First-principles data

When gaseous Nb(OEt)⁺ (quartet, cation of: ethoxoniobium) is calculated with ωB97X-D3(BJ), the Hirshfeld charge on Nb is 0.92 e, the Hirshfeld group charge q(OEt) is 0.08 e, the Hirshfeld spin population on the Nb atom is 3.00 and the Hirshfeld spin population on the ethoxy ligand is 0.00.
We ran ωB97X-D3(BJ) on gaseous NbOF⁺ (doublet, cation of: fluorooxoniobium) and found that its Hirshfeld charge on Nb is 1.46 e, its Hirshfeld charge on O is -0.25 e, its Hirshfeld charge on F is -0.21 e, its Hirshfeld spin population on the Nb atom is 0.96, its Hirshfeld spin population on the O atom is -0.03 and its Hirshfeld spin population on the F atom is 0.06.